DFT results

[PBE] NiFe2Ir (P4/mmm, #123) (remark: doubtful: the average over energy may be far from the value at the Fermi level itself, and can even change the other way): density of electronic states g(E) within roughly 0.4 eV on either side of the Fermi level = 1.218 states/eV per atom, spin polarization near EF = -30.47 %
[SevenNet-l3i5 (machine-learned potential)] (010)-oriented VNb surface (Cmmm, #65), t_film = 9.3 Å: surface energy γ = 1.71 J/m^2
[PBE] (10-10)-oriented AlCo surface (P63/mmc, #194), t_film = 4.6 Å (remark: doubtful: the cells may differ in a second way, such as a distortion that only some of them made, so their differences needn't come from the stated change): work function Φ = 4.53 eV
[LDA] (11-20)-oriented Pd2SeTe surface (P-6m2, #187), t_film = 4.1 Å: density of electronic states g(E) within roughly 0.2 eV on either side of the Fermi level = 1.199 states/eV per atom
[LDA] HfGe2, (001) thin film, thickness ≈ 9 Å: density of electronic states g(E) within roughly 0.2 eV on either side of the Fermi level = 0.358 states/eV per atom
[PBEsol] MoGeSi (I4mm, #107), Ta_Mo, on 1 of 9 sublattice sites: lattice parameter a = 3.252 angstrom, lattice constant c = 8.045 angstrom, average of the 10 shortest interatomic distances from the doping site = 2.676 angstrom, ΔV/V (per-atom volumes) = 0.885 %
[MACE-MPA-0 (machine-learned potential)] (001)-oriented Co3Fe2 surface (I4/mmm, #139), t_film = 21.2 Å: surface energy γ = 2.50 J/m^2
[PBE+D3(BJ)] SnSi4C5 (P3m1, #156), B_C (site 4 of 5), on 1 of 15 sublattice sites (remark: doubtful: it includes the strain energy of another functional's geometry): ΔE_sub = 1.54 eV